First-principles data

1. trigonal NbS (P3m1), Zn<sub>Nb</sub> defect, 1 out of 18: MACE-MPA-0 (machine-learned potential) substitutional energy 1.6 eV
2. orthorhombic Al<sub>3</sub>Pd (Pnma): r2SCAN calculated E<sub>g</sub> 0.0 eV